[GGA-PBEsol] rhombohedral Sc2YB2N5 [R3m], at 1.5 GPa: average DOS within approximately ±0.2 eV of the Fermi level = 0.447 states/eV per atom
[PET-OMat-S (machine-learned potential)] hexagonal Mn4AgC2As [P-6m2]: E_f = -0.03 eV per atom
[PET-OMAD-S (machine-learned potential)] monoclinic NbAl6 [C2/m]: Voigt–Reuss–Hill shear modulus = 45.25 GPa, VRH Young's modulus = 116.9 GPa, Voigt-Reuss-Hill Poisson ratio ν_VRH = 0.292, longitudinal wave speed c_L in a polycrystal = 6.463 km s⁻¹, transverse sound velocity v_t of the polycrystalline aggregate = 3.502 km s⁻¹, Debye temperature from elastic constants = 458.1 K
[GGA-PBEsol] orthorhombic ZrHf2TaSi4 [Pmmm]: average DOS within approximately ±0.2 eV of the Fermi level = 0.511 states/eV per atom
[r2SCAN+rVV10] tetragonal FeCo4Sn5 [P4/mmm]: magnetic moment = 0.47 μB per atom
[EAM (force field)] trigonal PtNi3Cu2 [P-3m1]: volume per atom = 11.4 Å³ per atom
[r2SCAN+D3(BJ)] monoclinic C7H13ClN2O5 [P2_1/c], [001], [010] shear strain component = +3.6%: effective mass of electrons = 3.75 m_e
[r²SCAN] triclinic Cd2NiC10N4O8H14Cl4 [P-1] (remark: doubtful: two programs disagree under PBEsol): calculated band gap E_g = 2.14 eV
[TPSS] hexagonal ordered Mg2PdGa0.5Al0.5 [P-6m2] (remark: doubtful: the k-mesh, or the interpolation on it, may be too coarse): average DOS within approximately ±0.4 eV of the Fermi level = 0.291 states/eV per atom
[PET-OMat-S (machine-learned potential)] rhombohedral InSb3Al4N8 [R3m]: E_f = -0.32 eV per atom
[GGA-PBEsol] ZrRuCoGa [F-43m]: lowest zone-centre optic mode frequency (negative when imaginary) = 193.3 cm^-1
[PET-MAD-S 1.6 (machine-learned potential)] monoclinic CsGeH [P2_1/m]: volume per atom = 28.1 Å³ per atom